DFT results

When the gas-phase dissociation IrH2Cl⁺ → IrH2 + Cl⁺ is calculated with ωB97M-V//ωB97X-D3(BJ) (remark: not checked against measurements), the ΔE of dissociation at 0 K is 7.29 eV.